Calculated properties

According to transition-state theory on rev-vdW-DF2//r2SCAN+rVV10 (no better than guessing on published processes), the initial uptake of (cyclopentadienyl)tris(dimethylamido)hafnium with no inhibitor on uncovered TiC(100) compared with amorphous SiO2 having an OH density of 4.1 nm⁻² (precursor partial pressure 10 Pa) (remark: this method missed its lab check on sticking probabilities; first steps on ideal surfaces, not a film's selectivity; one patch of a glass that a learned potential made; the limits are for a further step that takes 1 s or no time; the slab has a lower form; this approach missed its lab check on selectivity; uptake on TiC(100) is rough) has a lower limit of log10 of the uptake rate on TiC(100) over that on SiO2 (150 °C) of -5.2, a lower limit of log10 of the uptake rate on TiC(100) over that on SiO2 (250 °C) of -8.8, a lower limit of log10 of the uptake rate on TiC(100) over that on SiO2 (350 °C) of -11.1, a upper limit of log10 of the uptake rate on TiC(100) over that on SiO2 (150 °C) of -0.5, a upper limit of log10 of the uptake rate on TiC(100) over that on SiO2 (250 °C) of -2.3 and a upper limit of log10 of the uptake rate on TiC(100) over that on SiO2 (350 °C) of -3.5.

According to transition-state theory on rev-vdW-DF2//r2SCAN+rVV10, the reaction Ru(tmm)(CO)3 → Ru(tmm)(CO)2* + CO* (Ru(tmm)(CO)3 = tricarbonyl(trimethylenemethane)ruthenium) at a full inhibitor layer of iodoethane (bound by EtI → C2H5* + I*; 1.7 per nm²) on bare TiN(100) (1.78 nm² cell, gas at 10 Pa) (remark: not checked against measurements; an unconfirmed saddle; with estimated vibrations) has a log10 of the reverse rate constant in s⁻¹ (250 °C) of 0.1.

At the transition-state theory on r2SCAN+rVV10 level, the reaction Hf(NMe2)4 → HfC8H24N4(H)* (in which the surface's O-H bond parts, with what it took from the surface in brackets; Hf(NMe2)4 = tetrakis(dimethylamido)hafnium) at a full inhibitor layer of p-toluidine (bound by toluidine + OH* → C7H8N* + H2O; 4.2 per nm²) on a-HfO2 slab with 6.7 surface OH per nm² (cell footprint 1.19 nm², gas pressure set to 10 Pa) (remark: not checked against measurements; a higher saddle may lie on the way; a product has no bond to the surface, and might desorb; one patch of a glass that a learned potential made; other bonds change too; with estimated vibrations) shows a log10 of the reverse rate constant in s⁻¹ (250 °C) of -1.3.

At the transition-state theory on optB88-vdW//r2SCAN+rVV10 level, the reaction Ru(tmm)(CO)3 → C7H5O3Ru* + H* (by C-H scission; Ru(tmm)(CO)3 = tricarbonyl(trimethylenemethane)ruthenium) at a full inhibitor layer of butyltrihydroxysilane (bound by Si(nBu)(OH)3 → SiC4H11O3* + ½ H2; 5.1 per nm²) on clean Ru(0001) (cell footprint 1.57 nm², gas pressure set to 10 Pa) (remark: not checked against measurements; from a constrained structure, not a true saddle; the inhibitors move aside, over an unknown barrier; with estimated vibrations) shows a Arrhenius activation energy of the reaction from the adsorbed state (250 °C) of 4.22 eV, a log10 of the rate constant of the reaction from the adsorbed state in s⁻¹ (250 °C) of -28.2 and a log10 of the reaction probability per collision (250 °C) of -41.6.

According to r2SCAN+rVV10, tetrakis(dimethylamido)hafnium adsorbed on a full inhibitor layer of imidazole (bound by imidazole → C3H3N2* + ½ H2; 6.1 per nm²) on bare W(110) (1.48 nm² cell) has a shortest distance from the molecule's Hf to an inhibitor's H of 3.21 Å, a height of the precursor's Hf above the undisturbed layer's top heavy atom of 3.8 Å and a net Bader charge of the adsorbed molecule of -0.01 e.

According to transition-state theory on optB88-vdW//r2SCAN+rVV10, pentakis(dimethylamido)tantalum adsorbed on a full inhibitor layer of aniline (bound by aniline → C6H6N* + ½ H2; 5.4 per nm²), less one molecule per cell, on clean Cu(111) (cell footprint 1.48 nm², gas pressure set to 10 Pa) (remark: not checked against measurements; with estimated vibrations) has a log10 of the equilibrium fractional coverage by the intact molecule, ignoring reactions (250 °C) of -8.2.

At the optB88-vdW//r2SCAN+rVV10 level, the reaction N-H* + Ru(EtCp)2 → N-Ru(EtCp)* + EtCpH (Ru(EtCp)2 = bis(ethylcyclopentadienyl)ruthenium) at a full inhibitor layer of 1,2-ethanedithiol (bound by ethanedithiol + NH2* → C2H5S2* + NH3; 3.4 per nm²) on amorphous Si3N4 with 4.3 NH2 and 4.3 NH per nm² (1.16 nm² cell) (remark: not checked against measurements; an unconfirmed saddle; its edge-sharing tetrahedra may be unusually reactive; one patch of a glass that a learned potential made; the reference layer relaxed to a lower form; the slab has a lower form) shows a transition-state energy (relative to the separated reactants) of 2.22 eV and a shift of the transition-state energy by the inhibitor (inhibited less uninhibited surface, each at its best site) of 0.92 eV.

According to transition-state theory on HSE06-D3(BJ)//r2SCAN+rVV10, H2 adsorbed on methylated amorphous SiO2 (a model of SiOCH), with 2.8 Si-CH3 and 1.4 OH per nm², carrying the product of Mo(CO)6 → Mo(CO)5* + CO (1.45 nm² cell, gas at 10 Pa) (remark: not checked against measurements; one patch of a glass that a learned potential made; the slab may have a lower form) has a log10 of the equilibrium fractional coverage by the intact molecule, ignoring reactions (250 °C) of -7.0.

According to r2SCAN+rVV10, the reaction Ru(tmm)(CO)3 → Ru(tmm)(CO)2* + CO* (Ru(tmm)(CO)3 = tricarbonyl(trimethylenemethane)ruthenium) at a full inhibitor layer of pyridine (bound by pyridine → C5H4N* + ½ H2; 4.2 per nm²), less one molecule per cell, on clean Pt(111) (supercell area of 1.67 nm²) (remark: the inhibitors move aside, over an unknown barrier) has a reacting Ru-C distance at the transition state of 2.46 Å, a reacting Ru-Pt distance at the transition state of 2.72 Å and a reacting C-Pt distance at the transition state of 3.46 Å.

At the r2SCAN+rVV10 level, tetrakis(dimethylamido)hafnium adsorbed on a full inhibitor layer of 3-hexyne (bound by hexyne + H* → C6H11*; 2.7 per nm²) on amorphous MoO3 slab with a surface OH density of 4.1 per nm², modeling the native oxide on molybdenum (supercell area of 1.46 nm²) (remark: one patch of a glass that a learned potential made) shows a shortest distance from the molecule's H to an inhibitor's H of 2.28 Å, a height of the precursor's Hf above the undisturbed layer's top heavy atom of 1.4 Å and a net Bader charge of the adsorbed molecule of 0.02 e.

According to transition-state theory on r2SCAN+rVV10, MoCl5 adsorbed on a full inhibitor layer of butanethiol (bound by BuSH + OH* → C4H9S* + H2O; 3.8 per nm²), less one molecule per cell, on Ru(0001) surface covered by disordered RuO2 with 3.8 OH/nm² (Ru native-oxide model) (cell footprint 1.57 nm², gas pressure set to 10 Pa) (remark: not checked against measurements; it binds more strongly between the inhibitors; its electronic state is in doubt; one patch of a glass that a learned potential made; rates may be too high at low temperature; the adsorbed precursor is ionized, so this holds only at about one per cell; the reference layer relaxed to a lower form; with estimated vibrations) has a log10 of the equilibrium fractional coverage by the intact molecule, ignoring reactions (400 °C) of -5.5.

According to rev-vdW-DF2//r2SCAN+rVV10, a full inhibitor layer of trimethoxy(propyl)silane (bound by Si(nPr)(OMe)3 + H* → SiC5H13O2* + CH4O) on Co native oxide surface model: wurtzite CoO(0001), 5.7 OH/nm², all bridging (1.40 nm² periodic slab, molecular surface concentration 2.8 nm⁻²) (remark: r2SCAN+rVV10 missed its lab check on layers' densities and losses; this method nearly closes the oxide's gap) has a mean reaction energy per molecule of -0.79 eV.

At the rev-vdW-DF2//r2SCAN+rVV10 level, the reaction C5H14NSi* → CH2* + C4H12NSi* at a full inhibitor layer of (dimethylamino)trimethylsilane (bound by SiMe3(NMe2) → SiC5H14N* + ½ H2; 0.9 per nm²) on NiSi(010) without adsorbates, in the Pnma convention that takes b as the shortest axis (supercell area of 1.13 nm²) (remark: r2SCAN+rVV10 missed its lab check on layers' densities and losses; the slab has a lower form) shows an activation barrier of 1.86 eV.

According to r2SCAN+rVV10, the reaction MoCl5 → MoCl4* + Cl* at a full inhibitor layer of (dimethylamino)trimethylsilane (bound by SiMe3(NMe2) → SiC3H9* + C2H6N*; 1.1 per nm²) on Mo(110)-(2×1)-O (0.5 ML, threefold hollow sites) (supercell area of 1.82 nm²) (remark: not checked against measurements; other bonds change too; the inhibitors move aside, over an unknown barrier) has a reaction energy (from the separated reactants to the adsorbed products) of -3.61 eV.

According to rev-vdW-DF2//r2SCAN+rVV10, bis(ethylcyclopentadienyl)ruthenium adsorbed on a full inhibitor layer of aniline (bound by aniline → C6H6N* + H*; 2.7 per nm²) on clean a-Al2O3 surface (supercell area of 1.11 nm²) (remark: not checked against measurements; one patch of a glass that a learned potential made) has a molecular adsorption energy (negative if bound) of -1.18 eV.